{"formula": "the reaction Hf(NH)Br4* → HfBr4* + NH* on Hf/N-terminated HfN(100)", "xc": "r2SCAN+rVV10//rev-vdW-DF2", "remark": "this method puts whole depositions too far uphill", "reaction energy (each species adsorbed separately) [eV]": 0.95}
{"formula": "reaction Ru(acac)2(CO)2* + H* → Ru(acac)(CO)2* + Hacac* on Ru(10-11)", "case": "Hacac: acetylacetone (enol), acac: acetylacetonate", "xc": "r2SCAN+rVV10//rev-vdW-DF2", "remark": "this method puts whole depositions too far uphill", "reaction energy (each species adsorbed separately) [eV]": -0.21}
{"formula": "reaction Cu(acac)2* → Cu(acac)* + acac* on Al-terminated θ-CuAl2(001)", "case": "acac: acetylacetonate", "xc": "rev-vdW-DF2", "remark": "this method puts whole depositions too far uphill; the surface itself rearranges", "reaction energy (each species adsorbed separately) [eV]": -1.49}
{"formula": "hydroxylated rutile SnO2(110) with 4.7 terminal OH and 4.7 μ-OH per nm²", "case": "reaction O-Ga(NMe2)2* + H2O → O-Ga(NMe2)(OH)* + HNMe2 (co-reactant's ligand exchange; following O-H* + Ga(NMe2)3 → O-Ga(NMe2)2* + HNMe2; the grafted Ga is bonded to one O and one OH of the surface), 1.29 nm² cell", "xc": "RPBE//r2SCAN+rVV10", "remark": "not checked against measurements; other bonds change too; sensitive to the slab's thickness; the reference surface relaxed to a lower form; the starting surface has a lower form; the surface rearranged as it relaxed", "reaction energy (from the separated reactants to the separated products) [eV]": 0.63, "reaction energy (from the separated reactants to the separated products, at the best site found) [eV]": -0.42, "reaction energy (from the separated reactants to the adsorbed products, before desorption) [eV]": -0.27}
{"formula": "cyclo[C(CH3)N(CH3)SiHN(CH3)]* → cyclo[C(CH3)N(CH3)SiN(CH3)]* + H* step on NiSi(010) (mixed Ni/Si termination, axes b < a < c)", "xc": "optB88-vdW//rev-vdW-DF2", "remark": "not checked against measurements", "reaction energy (each species adsorbed separately) [eV]": 0.16}
{"formula": "the reaction HCOOH* + F* → HCOO* + HF* on Rh(111) precovered with 9.9 F per nm²", "case": "1.01 nm² cell", "xc": "rev-vdW-DF2", "remark": "not checked against measurements; an adsorbed state may be short-lived", "reaction energy (each species adsorbed separately) [eV]": -0.76}
{"formula": "surface reaction CH2C(O)CHC(CH2)O_ads → CH2C(O)CHC(CH)O_ads + H_ads on RuAl(110), Al/Ru termination", "xc": "rev-vdW-DF2", "remark": "not checked against measurements", "reaction energy (each species adsorbed separately) [eV]": -0.18}
{"formula": "GeSe (amorphous)", "case": "reaction Ge-Se + HF → Ge-F + H-Se of one molecule with one Ge-Se bond, lowest found in a search over such bonds", "xc": "rev-vdW-DF2 on r2SCAN+rVV10 geometries", "remark": "the same calculation in r2SCAN+rVV10 missed its lab check on reaction energies; a learned potential made the glass", "reaction energy (from the free gas and the empty glass, negative if favourable) [eV]": -0.11}
{"formula": "reaction Zr(CH3O)(MeCp)(CH3)* → Zr(MeCp)(CH3)* + CH3O* on Si-terminated ZrSi2(021) (axes c < a < b)", "xc": "optB88-vdW//rev-vdW-DF2", "remark": "this method puts whole depositions too far uphill", "reaction energy (each species adsorbed separately) [eV]": -0.16}
{"formula": "bare MgO(100)", "case": "etch step COF2(g) → COF (on 1 Mg and 1 O) + F (on 2 Mg), with the surface's Mg-O parted (COF2 breaking its C-F bond), 1.41 nm² cell", "xc": "r2SCAN+rVV10", "remark": "not checked against measurements; the product is barely a minimum", "reaction energy (from the separated reactants to the product) [eV]": -0.79}
{"formula": "otherwise H-covered 2×1 Ge(001) under an in-plane strain of −1.5%", "case": "reaction Cl* + H* → HCl(g) (recombinative desorption) at neighbouring atoms of two dimers in one row (Ge-Cl and Ge-H), 2.48 nm² cell", "xc": "HSE06-D3(BJ)//r2SCAN+rVV10 with a ωB97M-V cluster correction", "remark": "not checked against measurements", "reaction energy (to the separated products) [eV]": 2.45}
{"formula": "reaction Ir(MeCp)(chd)* + H* → Ir(chd)* + MeCpH* on Ir(100)", "case": "MeCpH: 1-methylcyclopentadiene, chd: 1,3-cyclohexadiene", "xc": "optB88-vdW//rev-vdW-DF2", "remark": "this method puts whole depositions too far uphill; an adsorbate's ring lies on the surface, and has nearly left its metal", "reaction energy (each species adsorbed separately) [eV]": -0.50}
{"formula": "reaction Zr(CH3CH(CH2)CH3)F3* + H* → ZrF3* + CH3CH(CH3)CH3* on Al-terminated D023-ZrAl3(110)", "xc": "r2SCAN+rVV10//rev-vdW-DF2", "remark": "this method puts whole depositions too far uphill", "reaction energy (each species adsorbed separately) [eV]": 0.47}
{"formula": "amorphous La2Si2O7", "case": "reaction La-O + HCl → La-Cl + H-O of one molecule with one La-O bond, at one 2.43 Å bond picked for a low transition state, with the attacked La bonded to 9 O, and the leaving O to 1 Si and 2 La at angles of 103° and 110° to the bond", "xc": "r2SCAN+rVV10", "remark": "this method missed its lab check on reaction energies; a learned potential made the glass; other bonds change too; the search is unsure in glasses with a metal; the molecule falls apart with no barrier; the attacked bond doesn't fully break", "reaction energy (from the free gas and the empty glass, negative if favourable) [eV]": -1.45}
{"formula": "Al(CH3)3* + NiCl2* → Al(CH3)3Cl* + NiCl* step on the (10-11) surface of Ni2Al3 with Al termination", "xc": "r2SCAN+rVV10//rev-vdW-DF2", "remark": "this method puts whole depositions too far uphill", "reaction energy (each species adsorbed separately) [eV]": 0.18}
{"formula": "InGaZnO4 (amorphous)", "case": "reaction Ga-O + H2O → Ga-OH + H-O of one molecule with one Ga-O bond, at one 1.91 Å bond picked for a low transition state, with the attacked Ga bonded to 5 O, and the leaving O to 2 Ga and 1 In at angles of 104° and 105° to the bond", "xc": "PBE0-D3(BJ) on r2SCAN+rVV10 geometries", "remark": "the same calculation in r2SCAN+rVV10 missed its lab check on reaction energies; a learned potential made the glass; other bonds change too; the search is unsure in glasses with a metal", "reaction energy (from the free gas and the empty glass, negative if favourable) [eV]": -0.48}